Calculated properties

Within LDA, the monoclinic polymorph of HfO2 (P21/c) with 75% overall cation-site Zr occupancy built up by filling adjacent cation layers in turn parallel to the bc plane of the polar phase (no applied stress or strain, modeled with a Zr24Hf8O64 cell) is found to have a min(a_pc, b_pc, c_pc) of 5.075 Å, a length of the middle pseudocubic axis of 5.171 Å and a max(a_pc, b_pc, c_pc) of 5.234 Å.
A Ga atom (neighbours O at 1.82, 1.87, 1.88 and 2.26 Å; H at 1.79 Å; nearest metal Zn at 2.90 Å; 1.76 Å from the defect) at an O vacancy holding one H (charge +1; as H on metal; the missing O was bonded to 3 Ga; nearest metals Ga at 1.8 Å, Ga at 2.0 Å, Ga at 2.3 Å, Zn at 3.2 Å and Ga at 3.3 Å) in amorphous Ga-Zn oxide (Ga:Zn = 2:1) was studied in HSE06 on r²SCAN geometries (remark: such values missed their lab check; a learned potential made the glass; the sign means little, as η is near 1), where its gallium-71 quadrupolar coupling C_Q equals -17.8 MHz and its asymmetry parameter η of the electric field gradient tensor equals 0.99.
a Si vacancy with added 2 H near the interface of SiO2 on the polar faces of 4H-SiC (3.2 Å into the 4H-SiC from interface 1, the Si face, (0001), of 4H-SiC against SiO2) was studied in r2SCAN (remark: one site in one model; the defect moves or rebonds away from this site; a broken-symmetry spin state; not checked against measurements), where its energy released on binding 2 free H atoms at constant charge 0 equals 8.44 eV and its binding energy (positive if bound) relative to 2 free H atoms (Fermi level at the VBM of 4H-SiC) equals 6.05 eV.
Within rev-vdW-DF2, CH3C(CH2)NC(CH3)NC(CH2)CH3 on Ni-terminated δ-Ni2Si(100), axes b < a < c is found to have a minimum bond length from adsorbed-species carbon to surface nickel of 2.06 Å, a minimum bond length from adsorbed-species nitrogen to surface nickel of 1.92 Å, a minimum bond length from adsorbed-species nitrogen to surface silicon of 1.84 Å, a maximum C-C bond length within the adsorbate of 1.51 Å and a longest carbon-nitrogen bond length in the adsorbate of 1.45 Å.
Zr5Sn3N [P63/mcm] (r2SCAN structure) was studied in LAK + Boltzmann transport with a constant mean free path (remark: the same calculation in r2SCAN missed its lab check), where its 1/(e·abs(mean R_H)) at 295 K equals 0.911 ×10²² cm⁻³ and its ratio of Hall mobility to mean free path (in nm) at 295 K equals 2.65 cm²/(V s).
Within rev-vdW-DF2, CCCCC adsorbed on the Si-terminated NbSi2(10-12) surface is found to have a net Bader charge of the adsorbate of -3.98 e, an adsorbate-induced work function change, one adsorbate per 1.53 nm² of -0.12 eV and a wavenumber of the stiffest harmonic adsorbate mode of 1754 cm⁻¹.
Within PBEsol, diffusion of the Al self-interstitial along the coincidence interface of Al-terminated θ-CuAl2(001) with TiN(001) (1:4 surface unit cells, twist angle 0°, in-plane strain in TiN of 0.3% and 0.3%) (remark: the same calculation in r2SCAN missed its lab check; an idealized interface; the defect's lowest form includes an antisite, and might come apart) is found to have an energy change on moving the defect from bulk CuAl2 to the boundary (negative if energetically favourable) of -1.03 eV.
Within B2GP-PLYP-D3(BJ)//ωB97X-D3(BJ), gaseous MoCl5(NHMe2)⁺ (singlet, cation of: pentachloro(dimethylamine)molybdenum) (remark: a ground state's spin is unsure) is found to have a singlet–triplet electronic energy gap (E_T − E_S) of 0.79 eV.